First-principles data

PbHg2ZnTe4 [R3m] by WC → energy of formation -0.13 eV/atom
CoNi5Pt4 [P4/mmm] by r²SCAN → energy of formation -0.09 eV/atom
Al5As4GaSb2 [P3m1] by r²SCAN → energy of formation -0.43 eV/atom
Bi2ScTe4 [R-3m] by HSE (remark: doubtful: it includes the strain energy of another functional's geometry) → energy of formation -0.53 eV/atom